First-principles data

[r²SCAN+rVV10] bismuth copper oxytelluride in P4/nmm, No. 129, metal: Ag, role: anode: capacity for Ag down to 0.05 V = 0 mAh/g